Computed values

tetragonal In1 Mg14 Sn1 (P4/mmm, no. 123) | HSE06 hybrid DFT | density of electronic states g(E) within roughly 0.4 eV on either side of the Fermi level 0.358 states/eV per atom
monoclinic Al2 Cu1 Zr1 (C2/m, no. 12), Nb replacing Zr (Nb$_{\mathrm{Zr}}$) (16-fold site), on 1 of 9 sublattice sites | HSE06 hybrid DFT | density of electronic states g(E) within roughly 0.4 eV on either side of the Fermi level 0.221 states/eV per atom
rhombohedral Al3 Co4 Si1 (R3, no. 146) | N12 | density of electronic states g(E) within roughly 0.4 eV on either side of the Fermi level 0.824 states/eV per atom
MnRuBi3P (Pm) | v2-sregTM (remark: not the ground state) | density of electronic states g(E) within roughly 0.4 eV on either side of the Fermi level 0.600 states/eV per atom | spin polarisation in the vicinity of the Fermi level -12.63 % | largest atomic spin magnetic moment 3.528 μB
monoclinic Mn6 N1 (C2/m, no. 12), neutral N interstitial (N$_{\mathrm{i}}$), 28-atom host supercell | SOGGA | density of electronic states g(E) within roughly 0.4 eV on either side of the Fermi level 1.175 states/eV per atom
orthorhombic Au1 Ni4 Zn3 (Pmma, no. 51) | r2SCAN meta-GGA | density of electronic states g(E) within roughly 0.4 eV on either side of the Fermi level 0.579 states/eV per atom
hexagonal C2 Cr4 Ge1 In1 (P$\bar{6}$m2, no. 187), neutral missing Ge atom (v$_{\mathrm{Ge}}$), 32-atom host supercell | r2SCAN meta-GGA | density of electronic states g(E) within roughly 0.4 eV on either side of the Fermi level 0.720 states/eV per atom | spin polarisation in the vicinity of the Fermi level 50.45 % | net μ$_{spin}$ per cell 33.98 μB | largest atomic spin magnetic moment 2.244 μB
δ-AuSn (P6$_3$/mmc, no. 194), Si replacing Au (Si$_{\mathrm{Au}}$), on 1 of 16 sublattice sites | HSE12s | density of electronic states g(E) within roughly 0.4 eV on either side of the Fermi level 0.318 states/eV per atom
hexagonal Al1 C1 Mo1 Ti1 (P6$_3$mc, no. 186), neutral C on the Al site (C$_{\mathrm{Al}}$), 32-atom host supercell | HSE03 | density of electronic states g(E) within roughly 0.4 eV on either side of the Fermi level 0.374 states/eV per atom
monoclinic Co1 Fe8 Mn4 Ni1 (C2, no. 5) | DFT (PBEsol) (remark: doubtful: it relaxed to a cell whose proportions differ from the given one's by over 8%) | density of electronic states g(E) within roughly 0.4 eV on either side of the Fermi level 1.224 states/eV per atom | spin polarisation in the vicinity of the Fermi level -15.27 % | largest atomic spin magnetic moment 1.753 μB | enthalpy of mixing ΔH$_{mix}$ from the Imm2 end members Mn$_2$Fe$_4$Co and Mn$_2$Fe$_4$Ni -6.790 meV/atom
orthorhombic Si1 Sn1 (Fmmm, no. 69), neutral H interstitial (H$_{\mathrm{i}}$), 32-atom host supercell | BEEF-vdW | density of electronic states g(E) within roughly 0.4 eV on either side of the Fermi level 0.184 states/eV per atom
orthorhombic Ni5 Ru3 (Amm2, no. 38) | r2SCAN meta-GGA | density of electronic states g(E) within roughly 0.4 eV on either side of the Fermi level 1.479 states/eV per atom | mixing energy relative to Ru and Ni in the P63/mmc structure 127.3 meV/atom
BaInGa2Ge (C2), Si substituting for Ge, 1 in 5 | r²SCAN+SOC | density of electronic states g(E) within roughly 0.4 eV on either side of the Fermi level 0.304 states/eV per atom
Sc4Si3 (I-43d), C substituting for Si, 1 in 12 | TM | density of electronic states g(E) within roughly 0.4 eV on either side of the Fermi level 0.477 states/eV per atom
Ga2Al3N3P2 (R3m), Ge substituting for P (next to 1 Al and 3 Ga), 1 in 8 | DFT (PBEsol) | density of electronic states g(E) within roughly 0.4 eV on either side of the Fermi level 0.141 states/eV per atom
Hf3TiVN5 (R3m) | r2SCAN meta-GGA | density of electronic states g(E) within roughly 0.4 eV on either side of the Fermi level 0.461 states/eV per atom
tetragonal Al1 Zn3 (I4/mmm, no. 139), In replacing Al (In$_{\mathrm{Al}}$), on 1 of 8 sublattice sites | r2SCAN meta-GGA | density of electronic states g(E) within roughly 0.4 eV on either side of the Fermi level 0.305 states/eV per atom
ScZrTi2P2 (I4mm), neutral P vacancy (next to 4 Sc, 4 Ti and 1 Zr), 30-atom cell | HSE06 hybrid DFT | density of electronic states g(E) within roughly 0.4 eV on either side of the Fermi level 0.533 states/eV per atom
monoclinic Al1 As1 Ga1 N1 (Cm, no. 8), Sn replacing Ga (Sn$_{\mathrm{Ga}}$) (next to 3 N), on 1 of 9 sublattice sites | DFT-LDA | density of electronic states g(E) within roughly 0.4 eV on either side of the Fermi level 0.123 states/eV per atom
tetragonal Au9 Mg2 Mn1 (P4/mmm, no. 123), neutral missing Mg atom (v$_{\mathrm{Mg}}$), 24-atom host supercell | HSE06 hybrid DFT | density of electronic states g(E) within roughly 0.4 eV on either side of the Fermi level 0.263 states/eV per atom | spin polarisation in the vicinity of the Fermi level -7.30 % | net μ$_{spin}$ per cell 9.708 μB | largest atomic spin magnetic moment 4.621 μB
triclinic Ag8 Ba3 Ga3 (P$\bar{1}$, no. 2) | r²SCAN-L | density of electronic states g(E) within roughly 0.4 eV on either side of the Fermi level 0.501 states/eV per atom
cubic Ir1 Mg1 Pt1 Zn1 (F$\bar{4}$3m, no. 216), neutral Mg on the Ir site (Mg$_{\mathrm{Ir}}$), 32-atom host supercell | HSE06 hybrid DFT | density of electronic states g(E) within roughly 0.4 eV on either side of the Fermi level 0.175 states/eV per atom
monoclinic Al7 Co3 Ni4 (Pm, no. 6), neutral C interstitial (C$_{\mathrm{i}}$), 28-atom host supercell | DFT (PBEsol) | density of electronic states g(E) within roughly 0.4 eV on either side of the Fermi level 0.489 states/eV per atom
monoclinic Al5 Pd6 (C2/m, no. 12), Cu replacing Pd (Cu$_{\mathrm{Pd}}$) (13-fold site), on 1 of 18 sublattice sites | DFT-LDA | density of electronic states g(E) within roughly 0.4 eV on either side of the Fermi level 0.374 states/eV per atom